compound & case & theory & remark & result \\
\hline
hydroxylated h-La₂O₃(0001) with 10.0 OH/nm² & reaction O-H* + SiH3(NiPr2) → O-SiH3* + HNiPr2 (first ligand exchange), 1.20 nm² cell & r2SCAN+rVV10 & - & Si-O internuclear distance across the new bond in the optimized product structure 1.60 angstrom \\
zincblende GaAs & As self-interstitial, net spin 0 μB at charge +1 and 1 μB at charge 0, in a metastable form at charge 0 & r2SCAN + one-dimensional multiphonon theory with HSE06 coupling & one vibration describes it poorly; other routes probably dominate; such values missed their lab check badly, and real capture can be far faster & electron capture cross-section σn at 300 K via direct multiphonon emission, defect charge q = +1 before capture 5.4e-19 cm² \\
Si(100)-(2×1), with one NH2 and one H on each dimer, and every NH2 on the same side of the row & band of the antisymmetric C-H stretch of CH3 bonded to C (6 modes per cell) at the reacting site after the step N-H* + Hf(NEtMe)4 → N-Hf(NEtMe)3* + HNEtMe, 1.2 nm² cell & rev-vdW-DF2 & the product may have lower forms & ⟨d⟩ of the stretching bonds 1.103 angstrom \\
gas-phase ligand exchange Hf(N(CH₃)₂)4 + SiCl₄ → Hf(N(CH₃)₂)3Cl + SiCl₃N(CH₃)₂ & - & transition-state theory with Eckart tunneling on ωB97M-V//ωB97X-D3(BJ) & not checked against measurements; a far lower saddle may exist; overstated, as the saddle lies below the reactants & log10 of the per-collision reaction probability at 100 °C in the high-pressure limit -0.9; log10 of the per-collision reaction probability at 200 °C in the high-pressure limit -2.3; log10 of the per-collision reaction probability at 300 °C in the high-pressure limit -3.2; log10 of the per-collision reaction probability at 400 °C in the high-pressure limit -3.8 \\
gas-phase dissociative electron attachment e⁻ + Rh(iPr-amd)(C2H4) → Rh(iPr-amd)⁻ + C2H4 & iPr-amd: N,N'-diisopropylacetamidinato & ωB97M-V//ωB97X-D3(BJ) & not checked against measurements; a ground state's spin is unsure & thermochemical threshold Eth(0 K) 1.52 eV \\
Ti atom inserted into amorphous Ni₆₀Nb₄₀ & relaxed from the largest voids, mean over sites & r2SCAN & a learned potential made the glass & Bader effective charge of Ti at its stable site, positive for electron loss 1.17 e; Bader volume of Ti at its equilibrium site 9.9 Å^3; m_Ti at the local minimum 0 μB; shortest interatomic distance from Ti after relaxation 2.30 angstrom \\
aqueous cleavage of the Si-O bond of Si(OH)2-O in the ring Si(OH)2O(SiH2O) (a cluster model of strained SiO2) by F⁻ with NH4⁺ & 3 further explicit waters, etchant at 1 mol/L, its parts already together, associative path & PBE0-D3(BJ)/SMD//B3LYP-D4 & this method missed its lab check & Gibbs free energy barrier at 25 °C (largest rise from the reactants or any preceding minimum) 22.5 kJ mol⁻¹; per-bond log10 TST rate (rate in s⁻¹) for 1 M preassociated etchant at T = 25 °C 8.9 \\
gaseous SnOI2 & name: diiodooxotin & binary-encounter-Bethe (BEB) theory on G0W0 levels//ωB97X-D3(BJ) & not checked against measurements & Maxwellian EII rate coefficient at kT_e = 2 eV 6.2e-16 m³/s; Maxwellian EII rate coefficient at kT_e = 3 eV 4.9e-15 m³/s; Maxwellian EII rate coefficient at kT_e = 5 eV 2.9e-14 m³/s; Maxwellian EII rate coefficient at kT_e = 10 eV 1.3e-13 m³/s \\